| Compound | Symmetry | Case | Theory | Remark | E_form [eV atom⁻¹] |
|---|---|---|---|---|---|
| TaNbZn4Tl2 | P4/mmm | 1 + 1 superlattice | revTPSS | doubtful: it includes the strain energy of another functional's geometry | 0.12 |